First-principles data

At the r2SCAN level, TbOsGa$_{3}$(110) surface (Pm$\bar{3}$m, #221) (top layer 2 Ga, then Tb$_{2}$Os$_{2}$ and, on the other side, top layer TbOsGa$_{5}$, then 2 Ga) shows an average surface energy of 1.50 J/m2 and a half the trace of the mean surface stress tensor (tensile positive) of 2.3 N/m.

At the r²SCAN with HSE06 band edges level, a V<sub>Cu</sub> center in CdCu<sub>2</sub>GeS<sub>3</sub>Se (#8) (in the growth that favours it most) shows a defect formation energy E^f for a mid-gap Fermi level of 0.23 eV.

According to r²SCAN+rVV10, MgHg$_{2}$S$_{3}$(110) surface (Cmc2$_{1}$, #36) (top layer MgHgS$_{2}$, then MgHgS$_{2}$, from the bulk band edges) has an electron affinity (EA) of 4.9 eV.

According to r2SCAN, Rb$_{2}$Cu(H$_{2}$P$_{2}$O$_{7}$)$_{2}$·2H$_{2}$O(010) surface (P$\bar{1}$, #2) (top layer a half layer of O, then H, from the bulk band edges) has an electron affinity (EA) of 5.2 eV.

At the HSE06 level, FeCrO$_{3}$(0001) surface (R$\bar{3}$, #148) (top layer Fe, then 3 O, from the bulk band edges) shows an electron affinity (EA) of 2.9 eV.

At the HSE06 level, Pt on Si's site next to interstitial Li in diamond cubic Si (Fd-3m) shows an E$_{b}$ for (Pt$_{\mathrm{Si}}$–Li$_{\mathrm{i}}$)$^{+}$ formed from Pt$_{\mathrm{Si}}^{0}$ + Li$_{\mathrm{i}}^{+}$ (energy released on pairing) of 0.35 eV, an E$_{b}$ for (Pt$_{\mathrm{Si}}$–Li$_{\mathrm{i}}$)$^{0}$ formed from Pt$_{\mathrm{Si}}^{-}$ + Li$_{\mathrm{i}}^{+}$ (energy released on pairing) of 0.72 eV and an E$_{b}$ for (Pt$_{\mathrm{Si}}$–Li$_{\mathrm{i}}$)$^{-}$ formed from Pt$_{\mathrm{Si}}^{-}$ + Li$_{\mathrm{i}}^{+}$ + e⁻ (energy released on pairing) of 0.99 eV.

According to HSE06, the (311) surface of LiAlSi (F-43m) (ending in half a plane of Li over Al, from the bulk band edges) has an electron affinity (EA) of 2.9 eV.

According to r²SCAN with HSE06 band edges, N at the S position (N$_{\mathrm{S}}$) in CuInSiS$_{4}$ (I$\bar{4}$, #82) has a zero-phonon energy for electron capture at a centre of charge 0 of 1.59 eV, an E$_{rel}$ (e⁻ capture at q = 0) of 0.25 eV, an average vibrational quantum for electron capture by a centre of charge 0 of 60 meV, a HR factor S, lower limit (e⁻ capture, charge state 0) of 4.2, a classical ΔE$_{b}$ for nonradiative electron capture at charge 0 of 1.75 eV and a peak emission energy E$_{em}$ for electron capture at charge 0 (if radiative) of 1.33 eV.

According to r²SCAN+rVV10, Zr$_{2}$GeAsTe$_{2}$ (P$\bar{4}$m2, #115) has a V/N of 24 Å³ per atom.

According to r²SCAN with HSE06 band edges, Cu on Sc's site in CuScHfSe4 (Imma) (remark: further charges may be stable) has an unpaired-spin count for q = -1 of 1 and an unpaired-spin count for q = -2 of 0.00.

At the HSE06 level, Hf at the Ga position adjacent to S at the O position (Hf$_{\mathrm{Ga}}$–S$_{\mathrm{O}}$) in beta-Ga$_{2}$O$_{3}$ (remark: Hf_Ga–S_O(+5) may not be converged; the host may rearrange around Hf_Ga–S_O(+5); S_O(+4) may not be converged; the host may rearrange around S_O(+4)) shows an E$_{b}$ for Fermi level at the host's own trapped hole's level (energy released on pairing) of -1.62 eV.

At the r²SCAN+rVV10 level, Nd$_{2}$Te$_{3}$(001) surface (Pnma, #62) (top layer a half layer of Nd, then Te) shows a surface formation energy of 0.7 J/m2.

At the r2SCAN level, the (111) surface of VZn3 (P4/mmm) (ending in VZn3 over VZn3) shows an out-of-plane displacement of outer zinc atoms (positive away from the slab centre) of 0.08 Å and an out-of-plane displacement of outer vanadium atoms (positive away from the slab centre) of -0.08 Å.

According to r²SCAN with HSE06 band edges, interstitial Sb (Sb$_{\mathrm{i}}$) in Bi$_{3}$SbO$_{7}$ (P$\bar{1}$, #2) (in the growth that favours it most) has a defect formation energy E^f for a mid-gap Fermi level of 2.04 eV.

According to r2SCAN, the (130) surface of Na2LiGaAs2 (Cmce) (ending in Na over As, Na, LiGa, As, Na and As) has an offset of the empty surface band minimum below the bulk CBM of 0.17 eV and a mean in-plane tensile surface stress of 0.2 N/m.

At the r²SCAN with HSE06 band edges level, S at the O position (S$_{\mathrm{O}}$) in Ti$_{2}$O(PO$_{4}$)$_{2}$ (P$\bar{1}$, #2) (site 2i at 0.13 0.78 0.98, in the growth that favours it most) shows a defect formation energy E^f for a mid-gap Fermi level of 0.62 eV.

At the r²SCAN+rVV10 level, a configurationally random alloy of CuAl(Te$_{1-x}$S$_{x}$)$_{2}$ (x = 0.75) (I$\bar{4}$2d, #122) shows a ⟨d$_{NN}$(Cu–Te)⟩ of 2.55 Å, a ⟨d$_{NN}$(Cu–S)⟩ of 2.32 Å, a ⟨d$_{NN}$(Al–Te)⟩ of 2.57 Å and a ⟨d$_{NN}$(Al–S)⟩ of 2.28 Å.

According to r²SCAN+rVV10 with HSE06 band edges, Br on S's site in TlSbP2S6 (P21) (site 2a at 0.33 0.42 0.0, in the growth that favours it most) has a defect formation energy E^f for a mid-gap Fermi level of 0.89 eV.

According to r²SCAN with HSE06 band edges, interstitial Li in Y(BH4)3 (Fm-3c) (in equilibrium with the phases into which the crystal would decompose) has a defect formation energy E^f for a mid-gap Fermi level of 0.13 eV.

At the r2SCAN level, Ba$_{2}$Ta$_{15}$O$_{32}$(0001) surface (R$\bar{3}$, #148) (top layer a half layer of Ta, then Ba) shows an out-of-plane displacement of outer tantalum atoms (positive away from the slab centre) of -0.63 Å.

According to r²SCAN+rVV10 with HSE06 band edges, Sc on Ge's site in Sc2GeTe4 (C2/m) (in the growth that favours it most) has a defect formation energy E^f for a mid-gap Fermi level of 0.07 eV.

According to r2SCAN, HoCd(110) surface (Pm$\bar{3}$m, #221) (top layer HoCd, then HoCd) has an out-of-plane displacement of outer cadmium atoms (positive away from the slab centre) of -0.05 Å and an out-of-plane displacement of outer holmium atoms (positive away from the slab centre) of -0.03 Å.

According to PBE0, Ta at the Hf position adjacent to Y at the Hf position (Ta$_{\mathrm{Hf}}$–Y$_{\mathrm{Hf}}$) in HfO$_{2}$ (Pca2$_{1}$, #29) (remark: some electrons of Ta_Hf–Y_Hf(-5) may be the host's own; Ta_Hf–Y_Hf(-5) may not be converged; some electrons of Ta_Hf(-4) may be the host's own) has an E$_{b}$ for (Ta$_{\mathrm{Hf}}$–Y$_{\mathrm{Hf}}$)$^{5-}$ formed from Ta$_{\mathrm{Hf}}^{4-}$ + Y$_{\mathrm{Hf}}^{-}$ (energy released on pairing) of -0.40 eV.

According to r2SCAN, the Pd–Ti antisite pair in Ni3Ti-type TiPd$_{3}$ (charge: 0) has an energy cost of swapping two nearby atoms of 1.53 eV.